Relaxed structures from a DFT study of CH3C(CH)CH adsorbed on Al/Cu-terminated θ-CuAl2(101)

They can include metastable forms and reference structures, such as a clean host or a free molecule. Learned potentials proposed many of the starting structures, and made any amorphous part.

A slab (Al48C4Cu24H5), relaxed in rev-vdW-DF2 with the first 30 atoms held:
81
Lattice="12.0884 0 0 -3.0221 11.6434 0 0 0 22.5" pbc="T T F"
Al 3.979 2.763 6
Al 10.023 2.763 6
Al 0.957 6.644 6
Al 7.001 6.644 6
Al -2.065 10.525 6
Al 3.979 10.525 6
Cu 0 1.254 6.348
Cu 6.044 1.254 6.348
Cu 3.022 5.135 6.348
Cu 9.066 5.135 6.348
Cu 0 9.016 6.348
Cu 6.044 9.016 6.348
Al 0.957 3.626 6.696
Al 7.001 3.626 6.696
Al 3.979 7.507 6.696
Al 10.023 7.507 6.696
Al 0.957 11.388 6.696
Al 7.001 11.388 6.696
Al 2.065 1.235 7.896
Al 8.11 1.235 7.896
Al -0.957 5.116 7.896
Al 5.088 5.116 7.896
Al 2.065 8.997 7.896
Al 8.11 8.997 7.896
Cu 3.022 3.607 8.244
Cu 9.066 3.607 8.244
Cu 0 7.488 8.244
Cu 6.044 7.488 8.244
Cu 3.022 11.369 8.244
Cu 9.066 11.369 8.244
Al 5.045 2.083 8.599
Al 11.117 2.073 8.593
Al 2.031 5.951 8.611
Al 8.1 5.963 8.6
Al -0.963 9.847 8.595
Al 5.06 9.84 8.584
Al 10.042 7.447 9.743
Al 3.991 7.454 9.729
Al 7.003 11.315 9.749
Al 0.943 3.577 9.766
Al 7.001 3.551 9.752
Al 0.953 11.347 9.759
Cu 9.036 2.027 10.135
Cu 6.044 5.92 10.132
Cu 2.982 9.789 10.143
Cu 9.05 9.794 10.127
Cu 2.98 2.079 10.181
Cu -0.002 5.901 10.197
Al 1 0.452 10.462
Al 6.982 0.485 10.508
Al 3.954 4.434 10.503
Al 10.014 4.37 10.512
Al 7.007 8.267 10.488
Al 0.949 8.189 10.575
Al 11.057 1.852 11.619
Al 5.032 2.007 11.646
Al 8.093 5.911 11.647
Al 5.033 9.74 11.648
Al -1.024 9.735 11.679
Al 2.029 5.878 11.825
Cu 3.033 0.414 12.046
Cu 9.039 0.398 12.027
Cu 6.068 4.316 12.019
Cu 3.054 8.188 12.032
Cu 9.056 8.211 12.016
Cu -0.174 4.131 12.119
Al 1.617 2.449 12.314
Al 7.696 2.507 12.34
Al 4.777 6.484 12.3
Al -1.21 6.635 12.308
Al 1.653 10.269 12.33
Al 7.698 10.29 12.341
C 1.555 4.643 13.332
H 2.449 4.213 13.821
C -0.749 5.445 13.821
C 0.418 4.797 14.229
H 10.497 5.334 14.519
H 0.606 3.013 15.429
C 0.488 4.102 15.566
H 1.373 4.45 16.121
H -0.407 4.285 16.174

A slab (Al48C4Cu24H5), relaxed in rev-vdW-DF2 with the first 30 atoms held:
81
Lattice="12.0884 0 0 -3.0221 11.6434 0 0 0 22.5" pbc="T T F"
Al 3.979 2.763 6
Al 10.023 2.763 6
Al 0.957 6.644 6
Al 7.001 6.644 6
Al -2.065 10.525 6
Al 3.979 10.525 6
Cu 0 1.254 6.348
Cu 6.044 1.254 6.348
Cu 3.022 5.135 6.348
Cu 9.066 5.135 6.348
Cu 0 9.016 6.348
Cu 6.044 9.016 6.348
Al 0.957 3.626 6.696
Al 7.001 3.626 6.696
Al 3.979 7.507 6.696
Al 10.023 7.507 6.696
Al 0.957 11.388 6.696
Al 7.001 11.388 6.696
Al 2.065 1.235 7.896
Al 8.11 1.235 7.896
Al -0.957 5.116 7.896
Al 5.088 5.116 7.896
Al 2.065 8.997 7.896
Al 8.11 8.997 7.896
Cu 3.022 3.607 8.244
Cu 9.066 3.607 8.244
Cu 0 7.488 8.244
Cu 6.044 7.488 8.244
Cu 3.022 11.369 8.244
Cu 9.066 11.369 8.244
Al 5.078 2.087 8.589
Al 11.114 2.071 8.625
Al 2.077 5.966 8.613
Al 8.067 5.962 8.575
Al -0.985 9.844 8.582
Al 5.074 9.864 8.586
Al 10.022 7.439 9.743
Al 0.974 11.335 9.699
Al 0.97 3.545 9.78
Al 7.004 3.581 9.798
Al 4.012 7.485 9.761
Al 7.008 11.323 9.767
Cu -0.015 5.919 10.114
Cu 3.007 9.818 10.145
Cu 9.044 9.801 10.136
Cu 9.021 2.037 10.154
Cu 3.034 2.054 10.222
Cu 6.015 5.952 10.19
Al 4.101 4.323 10.38
Al 0.945 0.524 10.543
Al 6.902 0.535 10.542
Al 10.089 4.342 10.516
Al 0.967 8.288 10.463
Al 6.997 8.26 10.527
Al 8.152 5.899 11.556
Al 5.038 9.765 11.649
Al 11.126 2.015 11.704
Al 1.907 5.964 11.677
Al -1.02 9.698 11.653
Cu 3.035 0.29 11.913
Cu 9.085 0.418 12.03
Cu 0.069 4.291 12.044
Cu 3.048 8.188 12.01
Cu 9.095 8.185 12.035
Al 4.876 2.081 12.128
Cu 6.205 4.359 12.097
Al 4.478 6.227 12.343
Al -1.298 6.415 12.34
Al 7.708 10.273 12.34
Al 7.697 2.464 12.35
Al 2.363 3.349 12.37
Al 1.699 10.264 12.358
C 3.8 2.932 13.721
C 5.187 5.059 13.799
H 3.431 2.159 14.417
C 4.607 3.925 14.396
H 5.835 5.628 14.483
C 4.932 3.632 15.842
H 5.497 2.687 15.913
H 5.525 4.429 16.308
H 4.006 3.488 16.419

A slab (Al48C4Cu24H5), relaxed in rev-vdW-DF2 with the first 30 atoms held:
81
Lattice="12.0884 0 0 -3.0221 11.6434 0 0 0 22.5" pbc="T T F"
Al 3.979 2.763 6
Al 10.023 2.763 6
Al 0.957 6.644 6
Al 7.001 6.644 6
Al -2.065 10.525 6
Al 3.979 10.525 6
Cu 0 1.254 6.348
Cu 6.044 1.254 6.348
Cu 3.022 5.135 6.348
Cu 9.066 5.135 6.348
Cu 0 9.016 6.348
Cu 6.044 9.016 6.348
Al 0.957 3.626 6.696
Al 7.001 3.626 6.696
Al 3.979 7.507 6.696
Al 10.023 7.507 6.696
Al 0.957 11.388 6.696
Al 7.001 11.388 6.696
Al 2.065 1.235 7.896
Al 8.11 1.235 7.896
Al -0.957 5.116 7.896
Al 5.088 5.116 7.896
Al 2.065 8.997 7.896
Al 8.11 8.997 7.896
Cu 3.022 3.607 8.244
Cu 9.066 3.607 8.244
Cu 0 7.488 8.244
Cu 6.044 7.488 8.244
Cu 3.022 11.369 8.244
Cu 9.066 11.369 8.244
Al 5.078 2.087 8.589
Al 11.114 2.071 8.625
Al 2.077 5.966 8.613
Al 8.067 5.962 8.575
Al -0.986 9.844 8.582
Al 5.074 9.864 8.586
Al 10.022 7.44 9.743
Al 0.974 11.334 9.699
Al 0.97 3.546 9.779
Al 7.003 3.582 9.798
Al 4.012 7.485 9.76
Al 7.008 11.323 9.768
Cu -0.015 5.919 10.114
Cu 3.007 9.818 10.145
Cu 9.044 9.801 10.136
Cu 9.021 2.037 10.154
Cu 3.034 2.054 10.222
Cu 6.015 5.952 10.19
Al 4.101 4.323 10.381
Al 0.945 0.524 10.543
Al 6.901 0.535 10.542
Al 10.089 4.343 10.516
Al 0.967 8.288 10.464
Al 6.997 8.26 10.527
Al 8.151 5.899 11.557
Al 5.038 9.766 11.649
Al 11.126 2.015 11.704
Al 1.908 5.963 11.676
Al -1.02 9.698 11.653
Cu 3.036 0.29 11.913
Cu 9.084 0.419 12.03
Cu 0.068 4.292 12.044
Cu 3.048 8.187 12.01
Cu 9.095 8.185 12.035
Al 4.875 2.083 12.132
Cu 6.204 4.36 12.1
Al 4.48 6.228 12.341
Al -1.299 6.415 12.34
Al 7.707 10.274 12.34
Al 7.696 2.464 12.351
Al 2.36 3.347 12.369
Al 1.699 10.264 12.358
C 3.796 2.933 13.723
C 5.185 5.058 13.8
H 3.422 2.163 14.419
C 4.592 3.932 14.4
H 5.826 5.631 14.487
C 4.884 3.661 15.857
H 5.418 2.702 15.961
H 5.489 4.452 16.319
H 3.942 3.558 16.419

A slab (Al48C4Cu24H5), relaxed in rev-vdW-DF2 with the first 30 atoms held:
81
Lattice="12.0884 0 0 -3.0221 11.6434 0 0 0 22.5" pbc="T T F"
Al 3.979 2.763 6
Al 10.023 2.763 6
Al 0.957 6.644 6
Al 7.001 6.644 6
Al -2.065 10.525 6
Al 3.979 10.525 6
Cu 0 1.254 6.348
Cu 6.044 1.254 6.348
Cu 3.022 5.135 6.348
Cu 9.066 5.135 6.348
Cu 0 9.016 6.348
Cu 6.044 9.016 6.348
Al 0.957 3.626 6.696
Al 7.001 3.626 6.696
Al 3.979 7.507 6.696
Al 10.023 7.507 6.696
Al 0.957 11.388 6.696
Al 7.001 11.388 6.696
Al 2.065 1.235 7.896
Al 8.11 1.235 7.896
Al -0.957 5.116 7.896
Al 5.088 5.116 7.896
Al 2.065 8.997 7.896
Al 8.11 8.997 7.896
Cu 3.022 3.607 8.244
Cu 9.066 3.607 8.244
Cu 0 7.488 8.244
Cu 6.044 7.488 8.244
Cu 3.022 11.369 8.244
Cu 9.066 11.369 8.244
Al 5.06 2.082 8.591
Al 11.121 2.094 8.59
Al 2.061 5.966 8.579
Al 8.089 5.954 8.608
Al -0.977 9.84 8.59
Al 5.077 9.848 8.591
Al 7.018 11.341 9.743
Al 0.935 3.603 9.793
Al 7.008 3.555 9.751
Al 10.022 7.437 9.767
Al 4.006 7.455 9.768
Al 0.96 11.343 9.76
Cu 9.052 2.038 10.128
Cu 0.007 5.942 10.127
Cu 2.972 2.055 10.161
Cu 6.064 5.939 10.199
Cu 3.027 9.823 10.159
Cu 9.058 9.787 10.171
Al 1.043 8.312 10.413
Al 0.922 0.542 10.502
Al 7.012 0.511 10.507
Al 4.016 4.345 10.502
Al 10.03 4.421 10.475
Al 7.035 8.25 10.49
Al 2.072 5.87 11.572
Al 5.033 1.979 11.663
Al 11.061 2.049 11.659
Al 5.072 9.762 11.652
Al -1.001 9.85 11.658
Al 8.105 5.743 11.752
Cu 9.089 0.444 12.026
Cu 3.025 0.453 12.041
Cu 6.032 4.272 12.036
Cu 3.054 8.208 12.052
Cu 9.146 8.208 12.083
Cu -0.115 4.427 12.152
Al -0.622 7.19 12.237
Al 7.745 2.553 12.342
Al 7.719 10.313 12.318
Al 1.612 2.581 12.355
Al 4.704 6.419 12.35
Al 1.721 10.36 12.365
C 8.853 6.709 13.386
C -0.875 5.901 13.674
H 7.95 6.886 13.995
C 9.876 5.996 14.103
H -0.167 5.504 14.411
H 8.663 4.587 15.192
C 9.453 5.331 15.393
H 10.29 4.825 15.891
H 9.02 6.072 16.084
